DFT results

Task: estimate the r²SCAN+U result for tetragonal CoLaSr2O5 (P4/nmm).
Answer: density 6.03 g/cm³ and energy above competing phases 15 meV/atom

Task: estimate the r²SCAN+U result for orthorhombic AlMnLaO4 (Pca21).
Answer: density 5.70 g/cm³ and energy above competing phases 145 meV/atom

Q: What does r²SCAN+rVV10 give for triclinic SnTiSc2O6 (P-1)?
A: The density is 4.75 g/cm³, the energy above competing phases is 23 meV/atom and the cohesive energy is 6.63 eV/atom.

Q: What does r²SCAN+U give for BaNi2Cl6 (Pnma)?
A: The density is 3.64 g/cm³ and the energy above competing phases is 69 meV/atom.

Task: estimate the DFT (r2SCAN) result for HfZr2C (R-3m).
Answer: density 8.45 g/cm³, energy above competing phases 30 meV/atom, cohesive energy 6.88 eV/atom and states at Fermi level 0.51 per eV per atom

Task: estimate the r²SCAN+U+rVV10 result for trigonal SnMg2GeO6 (P-31c) (spin polarization neglected).
Answer: density 5.28 g/cm³

Q: What does DFT (r2SCAN) give for hexagonal Nb2AlN3 (P63/mmc)?
A: The density is 7.10 g/cm³, the energy above competing phases is 59 meV/atom, the cohesive energy is 6.51 eV/atom and the states at Fermi level is 0.02 per eV per atom.

Task: estimate the r²SCAN+rVV10 result for defect chalcopyrite mercury gallium selenide.
Answer: density 6.10 g/cm³, energy above competing phases -28 meV/atom and cohesive energy 3.11 eV/atom
Experimentally, it has a density of 6.1 g/cm³ (tetragonal).

Q: What does optB86b-vdW give for As2TeSeS (P21/c)?
A: The density is 5.02 g/cm³ and the energy above competing phases is 15 meV/atom.

Task: estimate the DFT (r2SCAN) result for tetragonal TbTe (terbium monotelluride) (P4/nmm).
Answer: density 8.14 g/cm³ and states at Fermi level 0.459 per eV per atom

Q: What does DFT (r2SCAN) give for trigonal Re2W3B4C3 (P3m1)?
A: The density is 14.24 g/cm³, the energy above competing phases is 10 meV/atom, the cohesive energy is 7.52 eV/atom and the states at Fermi level is 0.18 per eV per atom.

Task: estimate the r²SCAN+U+rVV10 result for Bi2FeO5 (P1).
Answer: density 8.62 g/cm³ and energy above competing phases 48 meV/atom

Q: What does DFT (r2SCAN) give for Ag2InAlO4 (Pc)?
A: The density is 6.06 g/cm³, the energy above competing phases is 169 meV/atom and the cohesive energy is 4.43 eV/atom.

Task: estimate the r²SCAN+rVV10 result for orthorhombic TiCuTeO5 (P212121).
Answer: density 5.54 g/cm³, energy above competing phases 25 meV/atom and cohesive energy 5.10 eV/atom

Task: estimate the DFT (r2SCAN) result for PdInF5 (P21).
Answer: density 5.33 g/cm³, energy above competing phases 34 meV/atom and cohesive energy 3.73 eV/atom

Task: estimate the DFT (r2SCAN) result for monoclinic Ac2SiO5 (P21/c).
Answer: density 7.28 g/cm³, energy above competing phases -53 meV/atom and cohesive energy 6.83 eV/atom

Task: estimate the DFT (r2SCAN) result for tetragonal LiScO2 (lithium scandate) (I41/amd).
Answer: density 3.44 g/cm³, energy above competing phases -68 meV/atom and cohesive energy 6.06 eV/atom

Task: estimate the r²SCAN+U result for MgMn2MoO6 (Ibca).
Answer: density 4.86 g/cm³ and energy above competing phases 32 meV/atom

Task: estimate the r²SCAN+rVV10 result for monoclinic ZrAsF (P2).
Answer: density 6.06 g/cm³, energy above competing phases 96 meV/atom, cohesive energy 5.62 eV/atom and states at Fermi level 0.18 per eV per atom

Task: estimate the r²SCAN+U result for orthorhombic WO2 (tungsten dioxide) (Pmna).
Answer: density 9.70 g/cm³ and energy above competing phases 165 meV/atom
Experimentally, WO2 (monoclinic, P21/c) has a density of 10.82 g/cm³ (X-ray density).

Task: estimate the DFT (r2SCAN) result for rhombohedral Fe4Re7Mo (R3m).
Answer: density 16.03 g/cm³, energy above competing phases 181 meV/atom, cohesive energy 6.26 eV/atom and states at Fermi level 0.91 per eV per atom

Task: estimate the r²SCAN+rVV10 result for AgSi2Te4 (P2/c) (no spin).
Answer: density 5.13 g/cm³ and cohesive energy 3.33 eV/atom

Q: What does DFT (r2SCAN) give for monoclinic Y2SrTe4 (C2/m)?
A: The density is 4.92 g/cm³, the energy above competing phases is 0 meV/atom and the cohesive energy is 4.53 eV/atom.

Q: What does DFT (r2SCAN) give for monoclinic VCrCoCaSe6 (P2/c)?
A: The density is 4.99 g/cm³, the energy above competing phases is 54 meV/atom and the cohesive energy is 3.99 eV/atom.